Computed values

Task: estimate the rev-vdW-DF2 result for the surface reaction SiI3OCH3(a) → SiI2OCH3(a) + I(a) on the Si termination of HfSi(210) (unit cell axes b < c < a) (remark: it probably has a faster way to split).
Answer: TS Si···I distance (bond cleavage) 3.70 Å, TS imaginary mode frequency with a frozen slab (absolute value) 57 cm⁻¹, Q_ads^TS (Bader, net) -0.95 e and zero-point vibrational energy correction to the forward reaction barrier -0.01 eV

Task: estimate the rev-vdW-DF2 result for the splitting of surface-bound SiH2I2 into adsorbed SiH2I and one iodine adatom on the silicon-terminated (112) face of tetragonal MoSi2 precovered with 8.1 chlorine atoms per square nanometer (slab cell with a surface area of 1.24 nm²) (remark: the layer has a lower arrangement that the search missed; the surface itself rearranges; the layer rearranges into a higher form than its reference, and a lower one may exist; may include a further rebuilding of the surface; the barrier may be too low, as DFT didn't follow the whole path).
Answer: TS Si···I distance (bond cleavage) 3.05 Å, TS imaginary mode frequency with a frozen slab (absolute value) 143 cm⁻¹, Q_ads^TS (Bader, net) 0.02 e and zero-point vibrational energy correction to the forward reaction barrier -0.04 eV